Simulation summary

Within rev-vdW-DF2, Ru(dmbd)(CO)2 adsorbed on Al/Ru-terminated RuAl(110) (dmbd: 2,3-dimethylbutadiene) is found to have a maximum Ru-C bond length within the adsorbate of 2.24 Å, a d_max(C-C) within the adsorbate of 1.50 Å and a maximum C-O bond length within the adsorbate of 1.25 Å.